DFT results

## amorphous Ga2O3 (a-Ga2O3), O atom (bonded to 3 Ga at 1.81 to 2.01 Å), defect-free, melt-quenched sample 6
r²SCAN with semicore states results
remark: such values missed their lab check; a learned potential made the glass
NQCC C_Q for ¹⁷O: 5.43 MHz

## CH2NH(ads) → CH2(ads) + NH(ads) on Al-terminated ZrAl3-type ZrAl3(110)
r²SCAN+rVV10//rev-vdW-DF2 results
remark: not checked against measurements
reaction energy with each species adsorbed separately: -1.42 eV